Calculated properties

crystal	space group	functional	remark	result
IrMg₂Ge₂	P4/mbm, No. 127	r2SCAN meta-GGA	-	quadrupole coupling size (Ge) 42.4 MHz; highest NQR line (Ge) 6.77 MHz
VGaBeO₄	Cmcm, No. 63	HSE06 hybrid DFT	-	calculated band gap 3.4 eV
SnAgYSe₃	Cmcm, No. 63	r2SCAN meta-GGA	-	electrons per atom (filled shells, Se 4p) 4.7; band centre from the valence band top (filled shells, Se 4p) -2.45 eV
InScLi₂Cl₆	R3̄, No. 148	HSE06 hybrid DFT	-	calculated least direct gap 4.22 eV; calculated band gap with spin-orbit coupling 3.92 eV
CrLi₄GeO₆	C2, No. 5	r²SCAN+U	-	electron mass (at 10° from [101]) 4.3 m_e; electron mass (along b) 12 m_e; electron mass (at 9° from [10−1]) 17 m_e
Cu2Ta4O11	C2/c	r²SCAN+SOC	-	valence spin splitting 0.00 meV; valence spin splitting coefficient α 0.00 eV Å; conduction spin splitting 0.00 meV; conduction spin splitting coefficient α 0.00 eV Å
Np₂MgBa₃O₉	P3̄m1, No. 164	r2SCAN meta-GGA	-	distance to the next valence band of its spin 0.27 eV
Mg3In2Al	Cmmm	r2SCAN meta-GGA	-	interband ε2 (3 eV) 7.0; interband ε2 (5 eV) 1.2
Ga₃ZnTi₄	Fmmm, No. 69	r2SCAN meta-GGA	-	plasma frequency 4.00 eV; rms Fermi velocity 3.75 ×10⁵ m/s; resistivity times mean free path 11.9 ×10⁻¹⁶ Ω m²; lowest plasma frequency 3.41 eV; highest plasma frequency 4.33 eV; resistivity times mean free path along best axis 10.3 ×10⁻¹⁶ Ω m²
GaBa₂Si₃	Fmmm, No. 69	r2SCAN meta-GGA	-	permittivity at 633 nm (ε1) 4.0; permittivity at 633 nm (ε2) 5.8
La8As3Te4Se	R-3m	r²SCAN+rVV10	-	states at Fermi level with spin-orbit coupling 0.41 per eV per atom
Cs₂PBr₅	I4mm, No. 107	r²SCAN+rVV10	-	shear modulus 7.2 GPa; Young's modulus 18.2 GPa; Poisson ratio 0.26; density 3.88 g/cm³; hydrostatic bulk modulus 12.8 GPa; universal anisotropy index 0.62
Ga₅AgMg₂	I4/mmm, No. 139	r2SCAN meta-GGA	-	electrons per atom (filled shells, Ag 4d) 9.8; band centre from the Fermi level (filled shells, Ag 4d) -5.30 eV; electrons per atom (filled shells, Ga 4s) 1.4; band centre from the Fermi level (filled shells, Ga 4s) -5.74 eV; electrons per atom (filled shells, Ga 4p) 2.3; band centre from the Fermi level (filled shells, Ga 4p) -3.66 eV
InCdRb₂Br₅	Cmc2₁, No. 36	r²SCAN+rVV10	-	mean Bader basin volume (Rb) 28.8 Å³; mean Bader basin volume (Cd) 17.7 Å³; mean Bader basin volume (In) 34.2 Å³; mean Bader basin volume (Br) 40.0 Å³
Zr4ZnSb	P4/mcc	r2SCAN meta-GGA	-	mean Bader basin volume (Zr) 20.0 Å³; mean Bader basin volume (Zn) 21.6 Å³; mean Bader basin volume (Sb) 27.1 Å³
Ta₄GeC₂N	P6̄m2, No. 187	r2SCAN meta-GGA	-	permittivity at 633 nm (ε1) 1.6; permittivity at 633 nm (ε2) 21
Ba2AuSn3	Fmmm	r2SCAN meta-GGA	-	density 6.77 g/cm³
CuTiZr₄	P4/mmm, No. 123	r2SCAN meta-GGA	-	log moment slope with log volume 1.72; hydrostatic bulk modulus 97.9 GPa
Nb₂TaZr	P4/mmm, No. 123	r2SCAN meta-GGA	-	resistivity times mean free path along worst axis 7.24 ×10⁻¹⁶ Ω m²
VKCs₂Br₆	Fm3̄m, No. 225	r²SCAN+U+rVV10	-	net magnetic moment 0.2 μB per atom
C₁₆H₂₀CaO₁₂P₂	P1̄, No. 2	r²SCAN+SOC	-	valence spin splitting 0.00 meV; valence spin splitting coefficient α 0.00 eV Å; conduction spin splitting 0.00 meV; conduction spin splitting coefficient α 0.00 eV Å
Na2C6O6S2Cl4·2H2O	P21/c	r²SCAN+rVV10	-	electrons per atom (filled shells, S 3p) 1.4; band centre from the valence band top (filled shells, S 3p) -6.89 eV; electrons per atom (filled shells, Cl 3p) 5.0; band centre from the valence band top (filled shells, Cl 3p) -3.39 eV
OsBr₅Cl	P1̄, No. 2	r²SCAN+rVV10	-	energy above hull 70 meV/atom; cohesive energy 2.67 eV/atom; density 5.06 g/cm³; formation energy with spin-orbit coupling -0.195 eV/atom
SrCaRh2Ge2	P4mm	r2SCAN meta-GGA	-	resistivity times mean free path along worst axis 17.3 ×10⁻¹⁶ Ω m²
Ni₉FeCr₂	P4/mmm, No. 123	r2SCAN meta-GGA	metallic, and in good metals electrons carry most of the heat	bulk over shear modulus 1.86; longitudinal sound speed 6.23 km/s; transverse sound speed 3.49 km/s; mean sound speed 3.88 km/s; Debye temperature 520 K; minimum lattice thermal conductivity 1.5 W/(m K)
BiGaZn	F4̄3m, No. 216	r2SCAN meta-GGA	-	electrons per atom (filled shells, Zn 3d) 10; band centre from the Fermi level (filled shells, Zn 3d) -7.76 eV; electrons per atom (filled shells, Ga 4s) 1.8; band centre from the Fermi level (filled shells, Ga 4s) -5.18 eV; electrons per atom (filled shells, Ga 4p) 1.9; electrons per atom (filled shells, Bi 6s) 1.8
CrOHF	P2₁2₁2₁, No. 19	HSE06 hybrid DFT	-	calculated least direct gap 3.83 eV
BaCuZn2F8	P-1	r²SCAN+U	-	other spins edge below the valence band top 0.33 eV; other spins edge above the conduction band bottom 1.60 eV
AlVNi₂	Fm3̄m, No. 225	r2SCAN meta-GGA	-	states at the Fermi level per eV per atom of its element (Ni 3d) 0.65; states at the Fermi level per eV per atom of its element (V 3d) 1.41; states at the Fermi level per eV per atom of its element (Al 3p) 0.21
C₂H₉ClFeN₃O₃S	P1̄, No. 2	r²SCAN+rVV10	-	mean Bader charge (Fe) 0.99 e; mean Bader charge (C) 0.11 e; mean Bader charge (O) -0.72 e; mean Bader charge (N) -0.36 e; mean Bader charge (H) 0.33 e; mean Bader charge (S) -0.26 e
BaZn₂P₂O₈	P2₁/c, No. 14	r2SCAN meta-GGA	-	bulk modulus 62 GPa
AlCe₃S₆	Cmc2₁, No. 36	r2SCAN meta-GGA	-	distance to the next valence band of its spin 0.00 eV; distance to the valence top of the other spin 1.54 eV